HSE predicts that BeGa2Te4 (I-4) has a volume of 28.7 Å³ per atom. GGA-PBEsol predicts that TiRhCoCd (F$\bar{4}$3m, cubic) has a volume of 14.2 Å³ per atom. r2SCAN+D3(BJ) predicts that Cr2S3Se (P3m1) (-0.5% biaxial strain in the (0001) plane) has a theoretical smallest direct gap of 0.564 eV. HSE gives CoFe5 (Amm2) (+0.8% uniaxial strain along [100]) a theoretical band gap of 0.00 eV.